| Compound | Symmetry | System | Theory | Remark | Result |
|---|---|---|---|---|---|
| tetragonal MgAuZn2 | I-4m2, tetragonal | - | PBEsol | - | density of states within about 0.2 eV of the Fermi level 0.243 states/eV per atom; mean Fermi velocity 10.71 10⁵ m/s; shear modulus (Hill average) 26.51 GPa; Young's modulus (Hill average) 72.63 GPa; elastic constant C11 119.0 GPa; elastic constant C12 72.45 GPa |
| rhombohedral PbSi3Ge4 | R3m, rhombohedral | -2.25% biaxial strain parallel to (0001), zero out-of-plane strain | PBEsol | - | density of states within about 0.2 eV of the Fermi level 0.186 states/eV per atom; energy relative to the unstrained cell 12.41 meV/atom; mean in-plane stress, positive in tension -3.841 GPa |
| V2NbSb | Ama2 | - | LDA | - | density of states within about 0.2 eV of the Fermi level 0.691 states/eV per atom |
| tetragonal SrCo2Si2 | I4/mmm, tetragonal | at the lattice parameters of SrCo2Ge2 | r²SCAN | - | density of states within about 0.2 eV of the Fermi level 0.495 states/eV per atom |
| tetragonal RhSn2 | I4/mcm, tetragonal | at the lattice parameters of CoSn2 | r2SCAN+rVV10 | - | density of states within about 0.2 eV of the Fermi level 0.300 states/eV per atom |
| Au2AgZn | P4/mmm | at 6 GPa | HSE06 | - | density of states within about 0.2 eV of the Fermi level 0.236 states/eV per atom; mean Fermi velocity 12.30 10⁵ m/s |
| tetragonal TiHfSb | I4mm, tetragonal | - | r2SCAN+SOC | - | density of states within about 0.2 eV of the Fermi level 0.972 states/eV per atom; mean Fermi velocity 2.219 10⁵ m/s |
| trigonal Zn2Si | P-3m1, trigonal | - | r²SCAN | - | density of states within about 0.2 eV of the Fermi level 0.288 states/eV per atom; mean Fermi velocity 13.46 10⁵ m/s; Drude plasma energy (mean over directions) 12.00 eV; Drude plasma energy (in the basal plane) 11.83 eV; Drude plasma energy (along c) 12.32 eV; resistivity times mean free path, ρλ (mean over directions) 5.739 10⁻¹⁶ Ω m² |
| cubic Cr2Ir | Fd-3m, cubic | - | optPBE-vdW | - | density of states within about 0.2 eV of the Fermi level 0.762 states/eV per atom |
| YZrAl6 | P-6m2 | - | r2SCAN+SOC | - | density of states within about 0.2 eV of the Fermi level 0.186 states/eV per atom |
| cubic CdRhNiIn | F-43m, cubic | - | rSCAN | - | density of states within about 0.2 eV of the Fermi level 0.590 states/eV per atom; mean Fermi velocity 4.714 10⁵ m/s |
| tetragonal Pb2TiNbO6 | P4/mmm, tetragonal | biaxial ε∥ = +1%, (001) plane | r2SCAN+rVV10+SOC | - | density of states within about 0.2 eV of the Fermi level 0.294 states/eV per atom; energy relative to the unstrained cell 2.972 meV/atom; mean in-plane stress, positive in tension 3.569 GPa |
| hexagonal NbPdSi | P63/mmc, hexagonal | - | rSCAN | - | density of states within about 0.2 eV of the Fermi level 0.490 states/eV per atom |
| rhombohedral elemental bismuth | R-3m, rhombohedral | +1.6% biaxial strain parallel to (11-20), zero out-of-plane strain | r2SCAN+D4 | - | density of states within about 0.2 eV of the Fermi level 0.084 states/eV per atom |
| Ga4NP2Sb | P3m1 | -1% uniaxial strain along [1-100] | r²SCAN | - | density of states within about 0.2 eV of the Fermi level 0.099 states/eV per atom; energy relative to the unstrained cell 0.558 meV/atom; uniaxial stress, positive in tension -0.963 GPa |
| Y2Pt2Ag | Immm | on the lattice of Y2Pt2Cu | PBEsol | doubtful: the average over energy may be far from the value at the Fermi level itself, and can even change the other way | density of states within about 0.2 eV of the Fermi level 0.576 states/eV per atom |
| cubic Zr4BN3 | Pm-3m, cubic | - | PBEsol | - | density of states within about 0.2 eV of the Fermi level 0.323 states/eV per atom |
| tetragonal Ti2SiC | P4/mmm, tetragonal | uniaxial strain ∥ [100]: +0.5% | LDA | - | density of states within about 0.2 eV of the Fermi level 0.207 states/eV per atom; mean Fermi velocity 3.311 10⁵ m/s; energy relative to the unstrained cell 0.227 meV/atom; uniaxial stress, positive in tension 1.131 GPa |
| Y4AgIn | P4/mmm | - | r²SCAN | - | density of states within about 0.2 eV of the Fermi level 1.234 states/eV per atom; Drude plasma energy (mean over directions) 2.697 eV; Drude plasma energy (in the basal plane) 3.080 eV; Drude plasma energy (along c) 1.687 eV; resistivity times mean free path, ρλ (mean over directions) 19.47 10⁻¹⁶ Ω m²; resistivity times mean free path, ρλ (in the basal plane) 15.04 10⁻¹⁶ Ω m² |
| tetragonal Nb3W5 | P4/mmm, tetragonal | - | r2SCAN+SOC | - | density of states within about 0.2 eV of the Fermi level 0.461 states/eV per atom |
| 1T-TiTe2 | P-3m1 | +1.5% uniaxial strain along [1-100], other dimensions held | r²SCAN | - | density of states within about 0.2 eV of the Fermi level 0.426 states/eV per atom; mean Fermi velocity 3.833 10⁵ m/s |
| orthorhombic Sn3C | Imm2, orthorhombic | - | LDA | - | density of states within about 0.2 eV of the Fermi level 0.231 states/eV per atom |
| orthorhombic NbTiC2 | Pmmn, orthorhombic | - | WC | - | density of states within about 0.2 eV of the Fermi level 0.323 states/eV per atom |
| orthorhombic W2Nb2CN3 | Amm2, orthorhombic | at the lattice parameters of Ta2Nb2CN3 | r²SCAN | - | density of states within about 0.2 eV of the Fermi level 0.270 states/eV per atom |
| orthorhombic TaMo5 | Cmmm, orthorhombic | external pressure of 5 GPa | r²SCAN | - | density of states within about 0.2 eV of the Fermi level 0.467 states/eV per atom |
| trigonal NbTaS3Te | P3m1, trigonal | at the lattice parameters of NbVS3Te | rVV10 | - | density of states within about 0.2 eV of the Fermi level 0.997 states/eV per atom |
| orthorhombic LaPd2SbAs | Cmcm, orthorhombic | at the lattice parameters of LaMn2SbAs | rev-vdW-DF2 | - | density of states within about 0.2 eV of the Fermi level 0.741 states/eV per atom |
| rhombohedral ordered Sn0.4Si0.6 | R-3m, rhombohedral | - | PBEsol | - | density of states within about 0.2 eV of the Fermi level 0.034 states/eV per atom |
| tetragonal BaLaMnO4 | I4mm, tetragonal | - | MGGAC | - | density of states within about 0.2 eV of the Fermi level 0.135 states/eV per atom; spin polarisation near the Fermi level 100 %; largest spin moment on one atom 3.777 μB |
| tetragonal TaCu2Al | P4mm, tetragonal | - | PBEsol | - | density of states within about 0.2 eV of the Fermi level 0.384 states/eV per atom; mean Fermi velocity 5.719 10⁵ m/s; shear modulus (Hill average) 68.27 GPa; Young's modulus (Hill average) 180.2 GPa; elastic constant C11 255.2 GPa; elastic constant C12 110.0 GPa |
| orthorhombic Ta2NbAsB2 | Amm2, orthorhombic | - | r²SCAN | - | density of states within about 0.2 eV of the Fermi level 0.708 states/eV per atom |
| tetragonal Ga4Si | I4/m, tetragonal | - | LDA | - | density of states within about 0.2 eV of the Fermi level 0.385 states/eV per atom |